Computed values

orthorhombic Ce4Pt3GeIn2 (space group Amm2, #38) / r2SCAN / mean atomic volume 23 Å3/atom
orthorhombic Hf3SiO (space group Cmcm, #63), at 6 GPa / v2-sregTM / DOS within ~0.2 eV of EF 0.289 states/eV per atom
trigonal Co2NiAg3 (space group P3m1, #156) / EAM (force field) / mean atomic volume 14 Å3/atom
tetragonal Li2MgSiS4 (space group I-4, #82), ε_biax = -1% in the (001) plane / PBEsol / mean atomic volume 20 Å3/atom
orthorhombic Cs4Ge2Cl4IBr3 (space group Amm2, #38) / rSCAN / real refractive index (193 nm) 1.673
In2Ga3Al2P7 (space group R3m) / optB88-vdW (remark: doubtful: it includes the strain energy of another functional's geometry) / E_form -0.4 eV/atom
Mg2GdAg (space group I4/mmm) / HSE12s / calculated band-gap energy 0.0 eV
moganite (silicon(IV) oxide), ε_biax = -0.8% in the (010) plane / r2SCAN / lattice parameter along the a axis 13.70 Å / b 4.859 Å / lattice constant c 8.654 Å / ρ 2.671 g/cm3 / mean nearest-neighbour distance 1.611 Å / minimum first-shell coordination distance d_min of O 1.610 Å [measured: unstrained SiO2 (phase not stated): density = 2.65 g/cm³ (crystalline)]
monoclinic Ag2Sb2MnSe6 (space group C2, #5), C2 ordered phase, 44% dissimilar pairs / r2SCAN / mean atomic volume 24 Å3/atom
monoclinic Ge2HCl5 (space group P21/c, #14) / HLE16 / calculated band-gap energy 4.2 eV
cubic Co8Fe4AlSi3 (space group Pm-3m, #221), ε_biax = -1.5% in the (001) plane / r2SCAN / net magnetization 1.4 Bohr magnetons per atom
trigonal Hf6SiAs2 (space group P3, #143) / MACE-MPA-0 (machine-learned potential) / G_Hill 72.32 GPa / VRH Young's modulus 187.5 GPa / second-order elastic constant C11 230.7 GPa / second-order elastic constant C12 108.7 GPa / second-order elastic constant C13 119.5 GPa / second-order elastic constant C33 226.2 GPa
tetragonal SbVO4 (space group I41/a, #88) / r2SCAN (remark: doubtful: two programs disagree under PBEsol) / extinction coefficient at 589 nm 0.719
tetragonal Rh2CoSi (space group I4/mmm, #139) / PET-OMat-S (machine-learned potential) / lowest q = 0 optical phonon frequency ν_opt (minus sign if imaginary) 112.6 cm-1
WF4 (space group I4/mmm) / rVV10 / DOS within ~0.2 eV of EF 0.976 states/eV per atom / G_Hill 38.91 GPa / VRH Young's modulus 96.07 GPa / second-order elastic constant C11 313.8 GPa / second-order elastic constant C12 15.36 GPa / second-order elastic constant C13 1.60 GPa
tetragonal TiCoNi2 (space group P4/mmm, #123), ε_biax = +2% in the (001) plane / PBEsol / out-of-plane strain ε⊥ for the (001) orientation -2.060 %
cubic NbCoSi (space group F-43m, #216), lattice parameters set to MoCoSi values / r2SCAN / net magnetization 0.0 Bohr magnetons per atom
Al2B6N5P3 (space group P3m1), -1% uniaxial strain along [1-100] / r2SCAN / average Poisson strain 0.202 %
orthorhombic CBrN (space group Imm2, #44) / EV93 / average electron effective mass 0.82 m_e
tetragonal Au2LiSb (space group P4/mmm, #123) / LDA (remark: doubtful: it relaxed to a cell whose proportions differ from the given one's by over 8%) / lowest q = 0 optical phonon frequency ν_opt (minus sign if imaginary) 63.51 cm-1
trigonal Ba2CaTe3 (space group P-3m1, #164) / r2SCAN / θD^el 194.9 K
rhombohedral GeSi6C3 (space group R3m, #160) / r2SCAN+rVV10 / DOS within ~0.2 eV of EF 0.189 states/eV per atom
orthorhombic AgCuAu2Sn2 (space group Immm, #71), [100] axis strained uniaxially by +2% / PET-OMat-S (machine-learned potential) / total energy per atom referenced to zero strain 1.101 meV atom⁻¹ / σ (uniaxial, tension positive) 0.802 GPa
C6H10Te6 (space group C2), at 6 GPa / rVV10 / mean atomic volume 13 Å3/atom